Calculated properties

1. Cu3Si2 (R-3c): DFT-r2SCAN theoretical density 6.02 g/cm³, E_coh 4.02 eV atom⁻¹, N(E_F) 0.249 per eV per atom
2. Pd5CuZnH3 (I4mm): r2SCAN+rVV10 total magnetic moment per atom 0.0 μB per atom
3. zircon-type YAsO4: DFT-r2SCAN theoretical density 4.81 g/cm³, energy relative to competing phases -191 meV atom⁻¹, E_coh 5.68 eV atom⁻¹ [experimental value: density 4.866 g/cm³ (chernovite, single crystal, calculated from X-ray cell)]
4. NaTaWO6 (P3): r2SCANh static k value 15
5. KZr2Ni2BiSb2 (P3m1): Slack's formula on r2SCAN's elastic constants κ_L (Slack, 300 K) 5.2 W/(m·K)
6. TiCu4Si (Cmcm), spin-orbit: if heavy: DFT-r2SCAN smallest principal value of the phonon-limited resistivity tensor at room temperature 9.32 micro-ohm cm, electrical resistivity anisotropy ratio (max/min) 1.60, phonon-limited resistivity at 77 K from the Ziman formula (r2SCAN, including any spin-orbit correction) 1.41 micro-ohm cm, d ln ρ_e-ph/dT at room temperature (r2SCAN, SOC-corrected where applicable) 0.381 % per K, τ_Drude (300 K, r2SCAN, SOC-corrected where applicable) 19.9 fs, unscreened free-carrier plasma energy (r2SCAN meta-GGA, any SOC correction included) 4.71 eV
7. PO2F (Pna21): DFT-HSE06 total magnetic moment per atom 0.0 μB per atom
8. KLi4Mg2Bi2Sb (R3m), temperature: 600, bands: hse06, carriers: electrons, doping: 19: AMSET without the carriers' screening of phonons (r2SCAN's bands fitted to HSE06's, with spin-orbit coupling) μ_n at 600 K from AMSET 21 cm² V⁻¹ s⁻¹, AMSET electron mobility along the second-best axis at 600 K 30 cm² V⁻¹ s⁻¹, POP share of the total electron scattering rate at 600 K (pure crystal) 93 %, electron POP scattering rate at 600 K (undoped crystal) 155.3 per ps, AMSET-calculated mobility at 600 K for an electron concentration of 10¹⁹ cm⁻³ 20 cm² V⁻¹ s⁻¹, electrical conductivity at an electron concentration of 10¹⁹ cm⁻³ and 600 K (AMSET) 32 S/cm
9. BiAsO4 (P21/m): r2SCAN+rVV10 wavenumber of the lowest optical phonon at the Γ point 45 cm-1, highest Γ-point phonon frequency including LO–TO splitting 921 cm-1
10. β-Zn2P2O7: DFT-HSE06 formation energy from the elements -2.1 eV atom⁻¹ [experimental value: Zn2P2O7 (C2/c): formation enthalpy -600 kcal/mol, or -2.365 eV/atom (single crystal, 298.15 K)]
11. LiTiIrSi (F-43m), temperature: 900, bands: hse06, carriers: holes, doping: 19: phonons at Γ and the response to a field (r2SCAN) static dielectric constant used in AMSET 28.5, polar phonon effective energy ħω_eff 38 meV
12. Pb2HgSe3 (R3m): r2SCAN+rVV10 formation energy from the elements -0.5 eV atom⁻¹
13. ThVO4Br (Cmcm): r2SCAN+rVV10 formation energy from the elements -3.0 eV atom⁻¹
14. La5Mo4O16 (P1): r2SCAN+U fraction of the positive contribution to thermal expansion canceled by modes with negative Grüneisen parameters at room temperature (r2SCAN+U) 0.00 %, average linear thermal expansion coefficient at room temperature from r2SCAN+U in the full quasi-harmonic approximation 8.5 ppm/°C, adiabatic-to-isothermal elastic relaxation strength at room temperature calculated with r2SCAN+U 9.56 parts per thousand
15. PtSe (P42/mmc), (110) surface: DFT-r2SCAN surface energy σ 0.8 J/m^2
16. HfIrSn (P-62m): DFT-r2SCAN bulk modulus K 180 GPa
17. La3YSb4Te4 (Pmm2): r2SCAN+rVV10 theoretical density 6.87 g/cm³, energy relative to competing phases 13 meV atom⁻¹, E_coh 4.63 eV atom⁻¹, N(E_F) 0.17 per eV per atom
18. MgMnNi4Ge2 (Fd-3m): r2SCAN, at 300 K with vibrations equilibrium volume at room temperature (r2SCAN + phonons) 12.45 A^3/atom
19. TiMo2 (P-3m1), (01-12) surface: DFT-r2SCAN surface energy σ 2.7 J/m^2
20. Hf2GeN4 (Fd-3m): DFT-r2SCAN shear elastic modulus 140 GPa, tensile modulus 349 GPa
21. Mg5In (Cmcm): optB86b-vdW formation energy from the elements 0.0 eV atom⁻¹
22. Zn3In2F8 (C2/m): G₀W₀@r2SCAN G0W0 onset of fast impact ionisation for electrons 7.4 eV, theoretical E_g (G0W0, as used in the ionization rates) 5.05 eV, electron lifetime τ(E_c + 15 eV) from G_0W_0 1.13 fs
23. LuScSb2 (R-3m): DFT-r2SCAN bulk modulus K 69 GPa
24. Ba2BiAlTe3Se2 (Cmc21): DFT-r2SCAN total magnetic moment per atom 0.0 μB per atom
25. LaMg2NbN4 (P3121), temperature: 300: Boltzmann equation in PET-MAD, on a structure that the potential relaxed and DFT didn't mean lattice thermal conductivity κ_L at room temperature (BTE, machine learning potential) 2.42 W/(m·K), lattice thermal conductivity (LTC) along the highest-LTC direction, MLFF-based BTE, 300 K 2.91 W/(m·K), LTC in the most thermally resistive direction at room temperature from the phonon Boltzmann equation with MLIP force constants 2.17 W/(m·K), max-to-min anisotropy ratio of the phonon thermal conductivity at room temperature from BTE calculations with a machine-learned force field 1.34, directionally averaged lattice thermal conductivity κ_L of the isotopically pure crystal at room temperature from the phonon BTE with an ML potential 2.45 W/(m·K), mean frequency-normalised phonon linewidth at room temperature from MLIP-based Boltzmann transport 2.45 %
26. ScSbSe3 (R3m): G₀W₀@r2SCAN, with spin-orbit coupling where it matters, averaged at 300 K, over all directions direction-averaged hole mass from G0W0 0.50 m_0
27. Mg4Cu4Sn3Ge (P-43m): r2SCAN, for the best-conducting or the mean polarisation ħω_p of the lowest plasmon (most conductive polarisation or polarisation average) 2.07 eV
28. MgGaSiAs3 (Cc): r2SCAN+rVV10 tensile modulus 90 GPa
29. LaCuZnP2 (P3m1): DFT-r2SCAN atomic volume 19 A^3/atom
30. Tl2MgNiAl10F36 (P-1): DFT-r2SCAN theoretical density 3.93 g/cm³, energy relative to competing phases 7 meV atom⁻¹, E_coh 5.19 eV atom⁻¹
31. TlBa2NbO6 (R-3): DFT-HSE06 formation energy from the elements -2.4 eV atom⁻¹
32. CaNd2NS2 (P-3m1): DFT-r2SCAN mean interband contribution to Im ε between 800 and 2500 nm 2.8, spectrally averaged (700–1350 nm) volume-normalised absorption of a small nanosphere in water 18.2 μm² per μm³, spectrally averaged (400–700 nm) volume-normalised absorption of a small nanosphere in water 13.4 μm² per μm³